Simulation summary

Calculations on GeCSi6 [Cm] with PET-MAD-S 1.6 (machine-learned potential) yield an energy of mixing from GeSi3 and CSi3 in the C2/m structure of -6.192 meV/atom.